[SCAN+rVV10] orthorhombic CaAu₂SiS₄ (I222, no. 23): threshold energy for strong absorption (10 per micrometer) = 2.962 eV, reflectivity at 589 nm = 22.65 %, index of refraction at 589 nm = 2.816, absorption index k at 589 nm = 0.021, index of refraction at 193 nm = 2.155, absorption index k at 193 nm = 1.601
[DFT-r2SCAN] monoclinic Sn₄Hg₂Se₃Te₃ (Pm, no. 6): threshold energy for strong absorption (10 per micrometer) = 1.176 eV, reflectivity at 589 nm = 49.07 %, index of refraction at 589 nm = 3.881, absorption index k at 589 nm = 2.581, index of refraction at 193 nm = 1.367, absorption index k at 193 nm = 1.776